When Be3MgS2Se2 (space group R3m) is calculated with DFT (PBEsol), the elastic Debye temperature is 411.2 K.

We ran DFT (PBEsol) on intermetallic Pd2Pt2Al (space group C2/m) and found that its elastic Debye temperature is 264.9 K.

When LaSn3P4 (space group Pm-3m) is calculated with DFT (PBEsol), the elastic Debye temperature is 298.4 K.

When Ag4C2S5O (space group P1) is calculated with DFT (PBEsol), the elastic Debye temperature is 175.8 K.

When intermetallic MgIrZn2 (space group P4/mmm) is calculated with HSE06 hybrid DFT, the elastic Debye temperature is 316.5 K.

We ran DFT (PBEsol) on NaRb2TeF (space group P4/mmm) and found that its elastic Debye temperature is 191.7 K.

When intermetallic Hf2MoIn (space group P4/mmm) is calculated with WC, the elastic Debye temperature is 267.9 K.

When ordered Ge0.2Si0.8C (space group I-4m2) is calculated with DFT (PBEsol), the elastic Debye temperature is 1018 K.

We ran HSE06 hybrid DFT on HfCdGa2 (space group P4/mmm) and found that its elastic Debye temperature is 288.7 K.

We ran DFT (PBEsol) on Ag2MgSnS3Se (space group Cm) and found that its elastic Debye temperature is 206.2 K.

We ran DFT (PBEsol) on intermetallic ScAlIn (space group F-43m) and found that its elastic Debye temperature is 331.9 K.

We ran DFT (PBEsol) on intermetallic TiVMoCu (space group F-43m) and found that its elastic Debye temperature is 376.9 K.

We ran DFT (PBEsol) on ordered Hf2.5Ti0.5Sn (space group I4/mmm) and found that its elastic Debye temperature is 248.8 K.

We ran HSE06 hybrid DFT on the magnesium lanthanum copper phosphide MgLaCuP2 (space group P3m1) and found that its elastic Debye temperature is 386.0 K.

When the beryllium cadmium zinc selenide BeCd2ZnSe4 (space group R3m) is calculated with DFT (PBEsol), the elastic Debye temperature is 228.0 K.

When ordered RuAl2.25In0.75 (space group P2/m) is calculated with DFT (PBEsol), the elastic Debye temperature is 429.0 K.